## gas-phase silylation MoH2(EtCp)2 + SiH4 → MoH2(EtCp)(SiH3) + EtCpH, EtCpH: 1-ethylcyclopentadiene
ωB97X-D3(BJ) results
R_Mo–C (reacting bond in reactant 1): 2.22 Å
Mayer bond order (MBO) of the reactive Mo–C bond in the first reactant: 2.37
Hirshfeld stockholder charge of the first reactant's molybdenum atom: 0.35 e
bond distance d(H–Si) (reactant 2, reacting bond): 1.48 Å
MBO(H–Si) for the reacting bond in the second reactant: 0.96

## the reactant complex of the gas-phase protolysis MoCp2Cl2 + HCl → MoCpCl3 + CpH, singlet
ωB97X-D3(BJ) results
r_Mo–C (bond cleaved in the reaction): 2.25 Å
Mo–C Mayer BO (bond cleaved in the reaction): 2.57
r_H–Cl (bond cleaved in the reaction): 1.32 Å
H–Cl Mayer BO (bond cleaved in the reaction): 0.85
r_Mo–Cl (bond formed during the reaction): 4.19 Å
Mayer bond order of the new Mo–Cl bond made by the reaction: 0.03

## reaction intermediate of Mo(CH2CHCH2)4 + AlH3 → MoH(CH2CHCH2)3 + AlH2(CH2CHCH2) (ligand exchange, gas phase), S = 0, new bonds formed and old bonds not yet broken
ωB97X-D3(BJ) results
r_Mo–C (bond cleaved in the reaction): 2.56 Å
Mo–C Mayer BO (bond cleaved in the reaction): 0.70
r_Al–H (bond cleaved in the reaction): 1.66 Å
Al–H Mayer BO (bond cleaved in the reaction): 0.38
r_Mo–H (bond formed during the reaction): 1.74 Å
Mayer bond order of the new Mo–H bond made by the reaction: 0.51